{"formula": "OH-terminated SiO2(101) (α-cristobalite, single silanols, 4.9 OH nm⁻²)", "case": "etch step (*O)SiF3 + HCl(g) + NH3(g) → *OH + NH3(g) + SiClF3(g) (HCl breaking the last Si-O back bond, with NH3 as the proton's relay; once the site has reacted with 2 HF), simulation cell of 1.63 nm²", "xc": "transition-state theory on r2SCAN+rVV10", "remark": "this method missed its lab check on barriers; a higher saddle may lie on the way; a proton is already shared or passed in the adsorbed state; the products lie above the transition state; the saddle covers only a later part of the step", "log10 of the rate constant of crossing the barrier in s⁻¹ (from the adsorbed state, 25 °C)": -12.4, "log10 of the rate constant of crossing the barrier in s⁻¹ (from the adsorbed state, 250 °C)": -1.8, "log10 of the rate constant of crossing the barrier in s⁻¹ (from the adsorbed state, 600 °C)": 3.9}